Simulation summary

* HgSnBi2 (Fm-3m): HISS density of states within about 0.4 eV of the Fermi level 0.558 states/eV per atom
* YFeC (P4_2/mmc), Y-site La, 1/8 substitution: BLYP density of states within about 0.4 eV of the Fermi level 0.838 states/eV per atom, spin polarisation near the Fermi level -32.96 %, net spin moment of the cell 8.248 μB, largest spin moment on one atom 1.204 μB
* Fe2CuCo2Pt4 (C2/m): r2SCAN density of states within about 0.4 eV of the Fermi level 0.666 states/eV per atom, spin polarisation near the Fermi level -50.77 %, largest spin moment on one atom 3.136 μB, energy of mixing from Fe3Co2Pt4 and Cu3Co2Pt4 in the C2/m structure 26.93 meV/atom
* RhZn7 (Fm-3m), neutral Rh antisite on the Zn site (next to 12 Zn), supercell of 32 atoms: vdW-DF-cx density of states within about 0.4 eV of the Fermi level 0.363 states/eV per atom
* YFe2BSi (I4mm): r2SCAN+rVV10 density of states within about 0.4 eV of the Fermi level 0.494 states/eV per atom, spin polarisation near the Fermi level 15.89 %, largest spin moment on one atom 2.170 μB
* Sr3PdAl3Ge2 (P-62m): HSE06 density of states within about 0.4 eV of the Fermi level 0.352 states/eV per atom, shear modulus (Hill average) 37.76 GPa, Young's modulus (Hill average) 92.82 GPa, elastic constant C11 87.77 GPa, elastic constant C12 34.63 GPa, elastic constant C13 38.67 GPa
* La2PtPd3Al4 (P-4m2), Al-site Ni (site 2 of 3), 1/16 substitution: r2SCAN density of states within about 0.4 eV of the Fermi level 0.678 states/eV per atom
* La2Cu4Ge3As (P4mm), Ge-site Si (site 1 of 3), 1/9 substitution: r2SCAN density of states within about 0.4 eV of the Fermi level 0.212 states/eV per atom